Simulation summary

Q: What does HSE06 ΔSCF on r2SCAN geometries give for a Bi–N defect pair (Bi_Ge–N_Ge) in germanium (at the measured lattice, charge 0, atom: Bi with 3 Ge at 2.69 to 2.70 Å and 1 N at 3.00 Å, part of the defect) (remark: such values missed their lab check, which had only other elements; one k-point can split like atoms by about 0.3 eV; the frozen core may make Bi's shifts too large)?
A: The Bi 4f core-level binding energy shift relative to substitutional Bi on the Ge site in charge state +1 is -0.81 eV.